## CaAl2O4 (P21/m)
HSE06+BSE results
refractive index at λ = 589 nm from the Bethe–Salpeter equation: 1.842
experiment: CaAl2O4 (P21/c): refractive index = 1.643 (at 589 nm)

## BaCdCO3F2 (#176), using the BaZnCO3F2 cell parameters
r²SCAN+D4 results
calculated E_gap: 4.41 eV

## BeHgZn2S4 (#160), under uniaxial strain of +0.75% in the [1-100] direction
GGA-PBEsol results
remark: doubtful
εs: 11.3

## Al3InS6 (#8), biaxially strained by +3% in the (001) plane
SCAN+rVV10 results
volume per atom: 26.1 Å3/atom

## orthorhombic V2O5 (#59), biaxially strained by -1% in the (001) plane
r²SCAN results
d_max from O to its first coordination shell: 2.020 Å
out-of-plane strain ε⊥ for the (001) orientation: 2.133 %

## ScHfNO2 (I212121)
r²SCANh results
calculated smallest direct gap: 3.921 eV

## ZrSn2O6 (#162)
PET-OMAD-S (machine-learned potential) results
bulk modulus B: 187 GPa

## TiV2RuN2 (Imm2)
GGA-PBEsol results
polycrystalline longitudinal sound velocity: 7.396 km s⁻¹
vt (polycrystal): 4.032 km s⁻¹
Debye temperature (elastic): 605.8 K

## In4P2AsSb (P3m1)
mBEEF results
volume per atom: 28.7 Å3/atom

## YAgSSe (R-3m)
GGA-PBEsol results
elastic constant C33: 98.56 GPa
elastic constant C44: 26.06 GPa
ν (Hill average): 0.376
polycrystalline longitudinal sound velocity: 4.103 km s⁻¹
vt (polycrystal): 1.831 km s⁻¹
Debye temperature (elastic): 218.4 K

## MgCdI2 (#194)
r²SCAN results
E_form: -0.82 eV atom⁻¹

## half-Heusler CuMgSb (#216)
r²SCAN results
E_form: -0.34 eV atom⁻¹

## Ti2InN MAX phase
r²SCAN results
unit-cell parameter a: 3.070 Å
c-axis lattice parameter: 14.02 Å
ρ: 6.516 g/cm3
mean nearest-neighbour distance: 2.315 Å
experiment: a = 3.07, c = 13.97 Å (hexagonal), density = 6.54 g/cm³ (hexagonal, X-ray density)

## Cu2Sb-type MnAlGe (P4/nmm), +2% uniaxial strain along [001]
GGA-PBEsol results
remark: without LO-TO splitting
highest phonon wavenumber at q = 0 (without LO–TO splitting): 319 1/cm

## Ti2CoRuPt2Al2 (#21)
PET-OMat-S (machine-learned potential) results
remark: doubtful: it relaxed to a cell whose proportions differ from the given one's by over 8%
vt (polycrystal): 2.680 km s⁻¹
Debye temperature (elastic): 368.6 K

## LiPbCl3 (Pm)
r²SCAN results
volume per atom: 29.0 Å3/atom

## CoNiCd2 (#123)
r²SCAN+rVV10 results
volume per atom: 14.9 Å3/atom

## tetragonal PdO
GGA-PBEsol results
bulk modulus B: 182 GPa

## Pb2H2O2ClBr (#156)
LDA results
calculated smallest direct gap: 3.112 eV

## SnPtMo2S8 (#187)
rVV10 results
E_form: -0.43 eV atom⁻¹

## Mg3ZrPt4 (#229)
r²SCAN results
ρ: 11.89 g/cm3
mean nearest-neighbour distance: 2.777 Å
unit-cell parameter a: 6.414 Å
mean distance d_avg of the 8 nearest atoms from the Pt site: 2.777 Å

## In6PSb5 (C222), at 1 GPa
PET-OMat-S (machine-learned potential) results
lowest q = 0 optical phonon frequency ν_opt (minus sign if imaginary): 34.41 1/cm

## Ti4AlC2Se (#187), using the Ti4GaC2Se cell parameters
GGA-PBEsol results
phonon-limited in-plane resistivity ρab at room temperature: 13.04 uOhm cm
c-axis resistivity due to electron-phonon scattering at room temperature: 28.12 uOhm cm
EPC constant λ: 0.126
300 K electron mean free path: 16.78 nm

## Cs2PbClBr5 (#107)
DD-r²SCANH results
calculated smallest direct gap: 2.776 eV